Simulation summary

Calculations on an O atom (bonded to 2 In and 1 Ga; to 3 In and 1 Ga without the defect; 3.73 Å from the defect) at interstitial H (charge -1; as a hydroxyl; nearest metals Ga at 2.3 Å, In at 2.5 Å, In at 2.5 Å, In at 2.8 Å and Ga at 3.1 Å) in amorphous In-Ga mixed oxide with a molar In-to-Ga ratio of 1:2 with HSE06 on r2SCAN geometries (remark: such values missed their lab check; a learned potential made the glass; metals trap two of the electrons, and in HSE06 such forms are almost never as stable as charge +1; includes a lasting rearrangement of the glass) yield a ¹⁷O C_Q of 4.54 MHz.
Calculations on an O atom (bonded to 3 In and 1 Zn; 3.25 Å from the defect) at interstitial H (charge +1; as a hydroxyl; nearest metals Zn at 2.4 Å, Zn at 2.4 Å, Zn at 2.5 Å, Zn at 2.6 Å and In at 2.8 Å) in amorphous In-Zn mixed oxide with a molar In-to-Zn ratio of 1:2 with r²SCAN (remark: such values missed their lab check; a learned potential made the glass) yield a ¹⁷O C_Q of -2.21 MHz and an EFG asymmetry parameter η of 0.73.
Calculations on an O atom (bonded to 3 Ga; 3.51 Å from the defect) at interstitial H (charge +1; as a hydroxyl; nearest metals Ga at 2.4 Å, Zn at 2.5 Å, Zn at 2.5 Å, Ga at 2.6 Å and Ga at 2.8 Å) in amorphous Ga-Zn mixed oxide with a molar Ga-to-Zn ratio of 5:1 with LAK on r2SCAN geometries (remark: such values missed their lab check; a learned potential made the glass) yield a ¹⁷O C_Q of 4.07 MHz.
Calculations on an O atom (bonded to 2 In and 2 Zn; 3.20 Å from the defect) at an O vacancy with one H 2.6 Å away (charge -1; as H on metal; the missing O was bonded to 2 In and 2 Zn; the metals nearest to the vacant site are Zn at 1.6 Å, In at 1.9 Å, In at 2.1 Å, Zn at 2.5 Å and Zn at 3.5 Å) in In-Ga-Zn oxide (amorphous, 2:1:1 metal atomic ratio) with LAK on r2SCAN geometries (remark: such values missed their lab check; a learned potential made the glass; metals trap two of the electrons, and in HSE06 such forms are almost never as stable as charge +1) yield a ¹⁷O C_Q of 1.58 MHz.
Calculations on an O atom (bonded to 2 In and 2 Ga at 1.87 to 2.45 Å) in amorphous In-Ga mixed oxide with a molar In-to-Ga ratio of 3:1 (defect-free, melt-quenched sample 6) with r²SCAN (remark: such values missed their lab check; a learned potential made the glass) yield a ¹⁷O C_Q of 2.94 MHz and an EFG asymmetry parameter η of 0.62.
Calculations on an O atom (bonded to 2 In and 2 Zn; 3.28 Å from the defect) at an O vacancy holding two H (charge +2; as one H on metal and a hydroxyl; the missing O was bonded to 3 In and 1 Zn; nearest metals In at 2.1 Å, In at 2.1 Å, Zn at 2.5 Å, In at 2.6 Å and Zn at 3.2 Å) in In-Ga-Zn oxide (amorphous, 2:1:3 metal atomic ratio) with r²SCAN (remark: such values missed their lab check; a learned potential made the glass) yield a ¹⁷O C_Q of -3.31 MHz and an EFG asymmetry parameter η of 0.68.
Calculations on an O atom (bonded to 1 In, 1 Ga and 1 Zn at 1.89 to 2.07 Å) in In-Ga-Zn oxide (amorphous, 1:3:6 metal atomic ratio) (defect-free, melt-quenched sample 5) with HSE06 on r2SCAN geometries (remark: such values missed their lab check; a learned potential made the glass) yield a ¹⁷O C_Q of 4.11 MHz.
With r²SCAN, we obtain for an O atom (bonded to 2 In and 2 Ga; 3.20 Å from the defect) at an O vacancy holding two H (charge +2; as one H on metal and a hydroxyl; the missing O was bonded to 4 In; nearest metals In at 2.1 Å, In at 2.3 Å, In at 2.5 Å, In at 2.6 Å and Ga at 3.3 Å) in In-Ga-Zn oxide (amorphous, 4:1:1 metal atomic ratio) (remark: such values missed their lab check; a learned potential made the glass) a ¹⁷O C_Q of 4.64 MHz and an EFG asymmetry parameter η of 0.56.
With r²SCAN, we obtain for an O atom (bonded to 3 In; 3.37 Å from the defect) at interstitial H (charge -1; as a hydroxyl; nearest metals Zn at 2.4 Å, In at 2.6 Å, In at 2.6 Å, In at 2.7 Å and In at 2.9 Å) in amorphous In-Zn mixed oxide with a molar In-to-Zn ratio of 5:1 (remark: such values missed their lab check; a learned potential made the glass; metals trap two of the electrons, and in HSE06 such forms are almost never as stable as charge +1; includes a lasting rearrangement of the glass) a ¹⁷O C_Q of 3.49 MHz and an EFG asymmetry parameter η of 0.65.
With HSE06 on r2SCAN geometries, we obtain for an O atom (bonded to 2 In and 2 Zn at 2.01 to 2.25 Å) in amorphous In-Zn mixed oxide with a molar In-to-Zn ratio of 2:1 (defect-free, melt-quenched sample 5) (remark: such values missed their lab check; a learned potential made the glass) a ¹⁷O C_Q of 1.46 MHz.
With LAK on r2SCAN geometries, we obtain for an O atom (bonded to 2 In, 1 Ga and 1 Zn; 2.63 Å from the defect) at an O vacancy holding one H (charge -1; as H on metal; the missing O was bonded to 2 In, 1 Ga and 1 Zn; nearest metals Ga at 1.8 Å, In at 2.1 Å, In at 2.2 Å, Zn at 2.2 Å and In at 3.5 Å) in amorphous In-Ga-Zn oxide (In:Ga:Zn = 5:1:3) (remark: such values missed their lab check; a learned potential made the glass; it may ionize in a larger cell; metals trap two of the electrons, and in HSE06 such forms are almost never as stable as charge +1) a ¹⁷O C_Q of -1.53 MHz.
Calculations on an O atom (bonded to 1 In, 1 Ga and 2 Zn; 3.13 Å from the defect) at an O vacancy holding one H (charge +1; as H on metal; the missing O was bonded to 2 In and 2 Zn; nearest metals Zn at 1.7 Å, In at 2.2 Å, In at 2.5 Å, Zn at 2.7 Å and Ga at 3.2 Å) in In-Ga-Zn oxide (amorphous, 1:1:2 metal atomic ratio) with HSE06 on r2SCAN geometries (remark: such values missed their lab check; a learned potential made the glass) yield a ¹⁷O C_Q of 1.98 MHz.
With r²SCAN, we obtain for an O atom (bonded to 1 In and 2 Ga; to 2 In and 1 Ga without the defect; 2.70 Å from the defect) at interstitial H (charge -1; as H on metal; nearest metals In at 1.8 Å, Ga at 2.5 Å, Ga at 2.7 Å, Ga at 2.9 Å and Ga at 3.0 Å) in amorphous In-Ga mixed oxide with a molar In-to-Ga ratio of 1:5 (remark: such values missed their lab check; a learned potential made the glass; usually not the lowest form at this charge) a ¹⁷O C_Q of 3.47 MHz and an EFG asymmetry parameter η of 0.51.
With r²SCAN, we obtain for an O atom (bonded to 2 In and 1 Zn; 2.55 Å from the defect) at an O vacancy (charge +2; the missing O was bonded to 2 In and 1 Zn; nearest metals Zn at 2.2 Å, In at 2.3 Å, In at 2.4 Å, Zn at 2.7 Å and In at 3.0 Å) in In-Ga-Zn oxide (amorphous, 3:1:2 metal atomic ratio) (remark: such values missed their lab check; a learned potential made the glass; includes a lasting rearrangement of the glass) a ¹⁷O C_Q of 5.38 MHz and an EFG asymmetry parameter η of 0.71.
With HSE06 on r2SCAN geometries, we obtain for an O atom (bonded to 2 In and 1 Zn; to 3 In and 1 Zn without the defect; 2.85 Å from the defect) at an O vacancy holding one H (charge -1; as H on metal; the missing O was bonded to 3 In and 1 Ga; nearest metals Ga at 1.6 Å, In at 1.8 Å, In at 2.3 Å, In at 2.7 Å and In at 3.4 Å) in amorphous In-Ga-Zn oxide (In:Ga:Zn = 3:1:1) (remark: such values missed their lab check; a learned potential made the glass; metals trap two of the electrons, and in HSE06 such forms are almost never as stable as charge +1) a ¹⁷O C_Q of 4.40 MHz.
Calculations on an O atom (bonded to 2 In and 2 Zn; 2.19 Å from the defect) at an O vacancy (charge +2; the missing O was bonded to 1 In and 2 Zn; nearest metals Zn at 2.2 Å, In at 2.2 Å, Zn at 2.2 Å, Zn at 2.5 Å and Zn at 2.8 Å) in amorphous In-Zn mixed oxide with a molar In-to-Zn ratio of 1:3 with LAK on r2SCAN geometries (remark: such values missed their lab check; a learned potential made the glass) yield a ¹⁷O C_Q of 2.12 MHz.
Calculations on an O atom (bonded to 3 Ga; 2.98 Å from the defect) at interstitial H (charge -1; as a hydroxyl; nearest metals Ga at 2.5 Å, Ga at 2.5 Å, Ga at 2.7 Å, Ga at 3.2 Å and Ga at 3.2 Å) in amorphous Ga2O3 with LAK on r2SCAN geometries (remark: such values missed their lab check; a learned potential made the glass; metals trap two of the electrons) yield a ¹⁷O C_Q of 5.19 MHz.
With r²SCAN, we obtain for an O atom (bonded to 1 Ga and 2 Zn at 1.80 to 1.95 Å) in In-Ga-Zn oxide (amorphous, 3:2:1 metal atomic ratio) (defect-free, melt-quenched sample 8) (remark: such values missed their lab check; a learned potential made the glass) a ¹⁷O C_Q of 3.76 MHz and an EFG asymmetry parameter η of 0.26.
Calculations on an O atom (bonded to 1 In and 2 Zn; 3.45 Å from the defect) at interstitial H (charge +1; as a hydroxyl; nearest metals Zn at 2.5 Å, In at 2.6 Å, In at 2.7 Å, Zn at 2.9 Å and In at 3.1 Å) in In-Ga-Zn oxide (amorphous, 2:1:2 metal atomic ratio) with HSE06 on r2SCAN geometries (remark: such values missed their lab check; a learned potential made the glass) yield a ¹⁷O C_Q of 4.90 MHz.
Calculations on an O atom (bonded to 1 Ga and 3 Zn at 1.84 to 2.09 Å) (the lower in coupling of 2 such) in amorphous Ga-Zn mixed oxide with a molar Ga-to-Zn ratio of 1:2 (defect-free, melt-quenched sample 3) with HSE06 on r2SCAN geometries (remark: such values missed their lab check; a learned potential made the glass; the sign means little, as η is near 1) yield a ¹⁷O C_Q of 2.22 MHz.
Calculations on an O atom (neighbours Zn at 1.88 Å (which has 4 O), Zn at 1.93 Å (4 O), Zn at 2.11 Å (4 O), In at 2.13 Å (3 O); 2.5 Å from the defect) at an O vacancy (charge 0; the missing O was bonded to 2 In and 2 Zn; nearest metals In at 1.9 Å, In at 1.9 Å, Zn at 2.2 Å, Zn at 2.3 Å and Ga at 3.4 Å) in a-InGaZnO4 model prepared by cooling at 3 K/ps with r²SCAN (remark: such values missed their lab check; a learned potential made the glass; the sign means little, as η is near 1) yield a ¹⁷O C_Q of 3.45 MHz and an EFG asymmetry parameter η of 0.94.
With r²SCAN, we obtain for an O atom (bonded to 2 Ga and 1 Zn; 2.80 Å from the defect) at an O vacancy holding two H (charge +2; as one H on metal and a hydroxyl; the missing O was bonded to 2 Ga and 1 Zn; nearest metals Ga at 1.8 Å, Ga at 1.9 Å, Zn at 3.2 Å, Ga at 3.4 Å and Ga at 3.5 Å) in amorphous Ga-Zn mixed oxide with a molar Ga-to-Zn ratio of 2:1 (remark: such values missed their lab check; a learned potential made the glass) a ¹⁷O C_Q of 4.02 MHz and an EFG asymmetry parameter η of 0.68.
With HSE06 on r2SCAN geometries, we obtain for an O atom (bonded to 4 In and 1 Ga at 2.22 to 2.39 Å) in amorphous In-Ga mixed oxide with a molar In-to-Ga ratio of 2:1 (defect-free, melt-quenched sample 7) (remark: such values missed their lab check; a learned potential made the glass) a ¹⁷O C_Q of 2.24 MHz.
Calculations on an O atom (bonded to 2 In and 1 Ga; 2.69 Å from the defect) at an O vacancy holding one H (charge -1; as H on metal; the missing O was bonded to 2 In and 2 Ga; nearest metals Ga at 1.9 Å, In at 2.1 Å, In at 2.2 Å, Ga at 2.3 Å and Ga at 3.6 Å) in amorphous In-Ga mixed oxide with a molar In-to-Ga ratio of 1:1 with HSE06 on r2SCAN geometries (remark: such values missed their lab check; a learned potential made the glass; metals trap two of the electrons, and in HSE06 such forms are almost never as stable as charge +1; the sign means little, as η is near 1) yield a ¹⁷O C_Q of 3.88 MHz.
With r²SCAN, we obtain for an O atom (of a hydroxyl; neighbours Zn at 1.96 Å (which has 4 O), Ga at 2.12 Å (5 O), In at 2.52 Å (6 O); H at 0.961 Å; 0.96 Å from the defect) at interstitial H (charge -1; as a hydroxyl; nearest metals Ga at 2.4 Å, Zn at 2.4 Å, Ga at 2.5 Å, Ga at 2.5 Å and In at 2.8 Å) in amorphous In-Ga-Zn oxide (In:Ga:Zn = 1:4:1) (remark: such values missed their lab check; a learned potential made the glass; metals trap two of the electrons, and in HSE06 such forms are almost never as stable as charge +1) a ¹⁷O C_Q of -6.53 MHz and an EFG asymmetry parameter η of 0.84.
With HSE06 on r2SCAN geometries, we obtain for an O atom (bonded to 2 In and 2 Zn at 1.97 to 2.20 Å) in amorphous In-Zn mixed oxide with a molar In-to-Zn ratio of 1:1 (defect-free, melt-quenched sample 7) (remark: such values missed their lab check; a learned potential made the glass) a ¹⁷O C_Q of -2.23 MHz.
Calculations on an O atom (bonded to 2 In, 1 Ga and 1 Zn; 2.70 Å from the defect) at an O vacancy holding one H (charge +1; as H on metal; the missing O was bonded to 2 In and 1 Ga; nearest metals Ga at 1.9 Å, In at 2.3 Å, In at 2.3 Å, Zn at 3.0 Å and In at 3.7 Å) in amorphous In-Ga-Zn oxide (In:Ga:Zn = 1:2:1) with HSE06 on r2SCAN geometries (remark: such values missed their lab check; a learned potential made the glass) yield a ¹⁷O C_Q of -3.87 MHz.
With HSE06 on r2SCAN geometries, we obtain for an O atom (bonded to 2 In and 1 Zn at 1.91 to 2.14 Å) in amorphous In-Ga-Zn oxide (In:Ga:Zn = 10:1:1) (defect-free, quenched sample 6) (remark: such values missed their lab check; a learned potential made the glass) a ¹⁷O C_Q of -3.06 MHz.
Calculations on an O atom (bonded to 1 Ga and 2 Zn; 2.60 Å from the defect) at an O vacancy with one H 2.8 Å away (charge -1; as H on metal; the missing O was bonded to 2 Ga and 1 Zn; the metals nearest to the vacant site are Ga at 1.5 Å, Zn at 1.9 Å, Ga at 2.1 Å, Zn at 3.3 Å and Ga at 3.4 Å) in amorphous Ga-Zn mixed oxide with a molar Ga-to-Zn ratio of 1:1 with LAK on r2SCAN geometries (remark: such values missed their lab check; a learned potential made the glass; metals trap two of the electrons) yield a ¹⁷O C_Q of 5.60 MHz.
With HSE06 on r2SCAN geometries, we obtain for an O atom (bonded to 4 In; 3.67 Å from the defect) at interstitial H (charge +1; as a hydroxyl; nearest metals In at 2.6 Å, In at 2.6 Å, In at 2.6 Å, In at 2.7 Å and In at 2.8 Å) in amorphous In2O3 (remark: such values missed their lab check; a learned potential made the glass) a ¹⁷O C_Q of -2.00 MHz.
With LAK on r2SCAN geometries, we obtain for an O atom (bonded to 2 In and 2 Zn; 3.26 Å from the defect) at an O vacancy (charge 0; the missing O was bonded to 1 In and 2 Zn; nearest metals In at 1.3 Å, Zn at 1.7 Å, Zn at 2.7 Å, Zn at 2.8 Å and Zn at 3.2 Å) in In-Ga-Zn oxide (amorphous, 5:1:6 metal atomic ratio) (remark: such values missed their lab check; a learned potential made the glass; includes a lasting rearrangement of the glass) a ¹⁷O C_Q of -3.20 MHz.
Calculations on an O atom (bonded to 1 In, 1 Ga and 1 Zn; 3.76 Å from the defect) at interstitial H (charge -1; as a hydroxyl; nearest metals Ga at 2.5 Å, In at 2.6 Å, In at 2.7 Å, In at 3.0 Å and In at 3.2 Å) in amorphous In-Ga-Zn oxide (In:Ga:Zn = 2:3:1) with HSE06 on r2SCAN geometries (remark: such values missed their lab check; a learned potential made the glass; it may ionize in a larger cell; metals trap two of the electrons, and in HSE06 such forms are almost never as stable as charge +1) yield a ¹⁷O C_Q of 3.79 MHz.